Simulation summary

We ran r2SCAN shifted to the HSE06 gap on monoclinic CdHfSiO5 (C2/c) and found that its refractive index at 589 nm for light polarized at 7° to a is 1.85, its n(589 nm) nearly ⊥ ab is 1.88 and its n (E ∥ b, λ = 589 nm) is 1.90.
We ran r2SCAN+rVV10 shifted to the HSE06 gap on orthorhombic ordered Hg0.5Zn0.5Se (Pna2_1) and found that its index of refraction for a-polarized light (589 nm) is 2.86, its n (E ∥ b, λ = 589 nm) is 2.92 and its refractive index at 589 nm for light polarized along c is 2.94.